Calculated properties

Ba4SiGe3O12 [P1, #1] by vdW-DF-cx → mean electron mass 0.45 m_e